First-principles data

Task: estimate the r2SCAN meta-GGA result for rubidium barium osmium oxide (Rb2BaOs2O7) in I4/mmm.
Answer: number of 2p electrons per oxygen atom in filled states 5.0 and VBM-referenced center of mass of the occupied O 2p partial DOS -3.93 eV

Q: What does r2SCAN+U give for cesium mercury nickel fluoride (Cs3Hg2NiF9) in P-3m1?
A: The number of 5p electrons per cesium atom in filled states is 6.0, the VBM-referenced center of mass of the occupied Cs 5p partial DOS is -5.77 eV, the number of 5d electrons per mercury atom in filled states is 9.9, the VBM-referenced center of mass of the occupied Hg 5d partial DOS is -4.55 eV, the number of 3d electrons per nickel atom in filled states is 8.1 and the VBM-referenced center of mass of the occupied Ni 3d partial DOS is -1.99 eV.